Calculated properties

Calculations on missing O atom with 2 F atoms added, near the boundary of monoclinic HfO<sub>2</sub>(001) on amorphous SiO<sub>2</sub> (0.6 Å deep in a-SiO<sub>2</sub>, measured from interface 1) with DFT (r2SCAN) (remark: one site in one model; one charge is only metastable; the same calculation in HSE06 missed its lab check) yield a thermodynamic transition level ε(0/-1) referenced to the valence band maximum of monoclinic HfO<sub>2</sub> of 4.81 eV.